TiTaRe₃ (No. 42), (001)-plane biaxial strain: -2.4% | PBEsol | density of states within about 0.2 eV of the Fermi energy: 0.605 states/eV per atom | elastic strain energy: 27.94 meV/atom | half-trace of the in-plane stress tensor (compression negative): -12.81 GPa
Y₄Ir₃Au (No. 123) | TM (remark: doubtful) | density of states within about 0.2 eV of the Fermi energy: 0.427 states/eV per atom